Computed values

crystal & space group & case & functional & remark & result & measured \\
\hline
V3PtB4 & Pmmm & - & PET-OMAD-S (machine-learned potential) & - & V/N 9.2 A^3/atom & - \\
Pb₃Au₂Zn₂P₄ & P3̄m1, No. 164 & +1.2% [112̄0]/[0001] shear strain & r²SCAN & - & density of states N(E) averaged over approximately EF ± 0.4 eV 0.179 states/eV per atom; energy relative to the unstrained structure 0.267 meV/atom; σ_shear 0.340 GPa & - \\
CaWMnP₂ & I4̄m2, No. 119 & under uniaxial strain of +2% in the [100] direction & GGA-PBEsol & - & net magnetization 0.46 μ_B/atom & - \\
LiOsCl6 & R-3m & at 1 GPa & HSE & - & maximum site-projected spin moment 2.180 μB & - \\
Li₂HgBr₄ & Ama2, No. 40 & - & r²SCAN & - & ΔHf -1.31 eV per atom & - \\
CdZn₃S₂Te₂ & R3m, No. 160 & - & B3LYP & - & calculated bandgap energy 1.01 eV & - \\
K₂AgCoCl₆ & P3̄m1, No. 164 & - & r²SCAN & doubtful & hole eff. mass (directional harmonic avg.) 3.038 m_0 & - \\
SnPbSeTe & R3m, No. 160 & - & r²SCAN+rVV10 & - & calculated bandgap energy 0.28 eV & - \\
Cs₃NbO₄ & Imm2, No. 44 & -0.75% (001) biaxial strain & PET-OMAD-S (machine-learned potential) & - & V/N 25.3 A^3/atom & - \\
HfAgSiAs & P4/nmm & - & SOGGA & - & ΔHf -0.53 eV per atom & - \\
Ca₅PdAg₄ & P4/mmm, No. 123 & - & DFT-LDA & - & V/N 22.2 A^3/atom & - \\
WTlOCl₄ & C2/m, No. 12 & - & mBEEF & doubtful: a missing or small moment may come from starting with too little spin, or none & density of states N(E) averaged over approximately EF ± 0.2 eV 0.851 states/eV per atom & - \\
1T-WS₂ & - & - & vdW-DF2 & - & density of states N(E) averaged over approximately EF ± 0.2 eV 0.461 states/eV per atom; mean carrier speed at the Fermi energy 3.550 10⁵ m/s; GH 28.00 GPa; E_VRH 69.68 GPa; total energy per atom referenced to the 2H (trigonal prismatic) polymorph 252.7 meV/atom; Hill-averaged Poisson ratio 0.244 & WS2 (P63/mmc): Young's modulus = 302.4 GPa (monolayer) \\
V3NP & I4/mcm & - & HSE & - & density of states N(E) averaged over approximately EF ± 0.2 eV 0.579 states/eV per atom & - \\
Tl₂AsBi & I4̄2d, No. 122 & in the unit cell of In₂AsBi & DFT-LDA & - & density of states N(E) averaged over approximately EF ± 0.2 eV 0.154 states/eV per atom & - \\
Ta₃Ru₄Zn & R3̄m, No. 166 & - & HSE & - & ΔHf -0.62 eV per atom & - \\
MnPt₂Li & Fm3̄m, No. 225 & - & PBEsol+SOC & not the ground state & density of states N(E) averaged over approximately EF ± 0.2 eV 0.397 states/eV per atom; maximum site-projected spin moment 3.466 μB; largest magnitude of the atomic orbital moment μL 0.040 μB & - \\
Ta₄Pd₃Au & Pm, No. 6 & +0.5% (100) biaxial strain & r²SCAN & - & lattice constant a 5.309 Å; length of lattice vector b 4.624 Å; lattice parameter c 5.499 Å; ρ 15.26 g/cc; mean NN distance 2.673 Å; shortest Au–neighbor distance in the first coordination shell 2.707 Å & - \\
KVCl₆ & F4̄3m, No. 216 & - & GGA-PBEsol & doubtful & orientationally averaged electronic relative permittivity εr,∞ 4.971; long-wavelength refractive index n∞ averaged over polarisation directions 2.230 & - \\
L12 VRh₃ & - & +1.6% (001) biaxial strain & MS-PBEl & doubtful: the average over energy may be far from the value at the Fermi level itself, and can even change the other way & density of states N(E) averaged over approximately EF ± 0.2 eV 0.527 states/eV per atom & - \\
Ca₂CoNi₃P₄ & P4̄m2, No. 115 & - & HSE & doubtful & V/N 14.5 A^3/atom & - \\
MoP2 & Cmc21 & - & PBEsol+DMFT & - & largest persistent d-electron local moment in the paramagnet 0.074 μB; largest instantaneous d-shell magnetic moment 1.705 μB; effective mass enhancement 1.083 & - \\
Zr₃TiSe₈ & Cmmm, No. 65 & under uniaxial strain of +3% in the [010] direction & GFN1-xTB (tight binding) & - & energy relative to the unstrained structure 7.478 meV/atom; σ_uniaxial (tensile > 0) 3.280 GPa & - \\
Fe₅RhPt₂ & I4/mmm, No. 139 & +2% (001) biaxial strain & MACE-MPA-0 (machine-learned potential) & - & energy relative to the unstrained structure 3.568 meV/atom; average in-plane stress (σxx + σyy)/2 (tensile > 0) 1.941 GPa & - \\
MnFe5CoGe & P2/m & +3% biaxial strain in the (100) plane & HSE & - & density of states N(E) averaged over approximately EF ± 0.4 eV 0.366 states/eV per atom; near-EF spin polarization -42.29 %; maximum site-projected spin moment 3.756 μB & - \\
Fe13Ge3 & Pm-3m & +3% uniaxial strain along [111] & HSE & - & calculated bandgap energy 0.00 eV & - \\
FeCo₂Ni₉ & P4/mmm, No. 123 & at 2 GPa & PBEsol+DMFT & - & calculated bandgap energy 0.00 eV & - \\
CsVCl₆ & C2/m, No. 12 & - & GGA-PBEsol & - & V/N 29.5 A^3/atom & - \\
Gd₂Ti₂O₇ & C2/m, No. 12 & - & GGA-PBEsol & doubtful & electron effective mass m* 6.43 m_0 & - \\
Sc₄In₃N₇ & I4/mmm, No. 139 & - & TASK & - & calculated minimum direct energy gap 1.452 eV & - \\
RbPbBi & P6₃mc, No. 186 & - & r²SCAN+D3(BJ) & - & ΔHf -0.35 eV per atom & - \\
URhAl & P-62m & - & DFT-LDA & doubtful: it includes the strain energy of another functional's geometry & ΔHf -0.41 eV per atom & - \\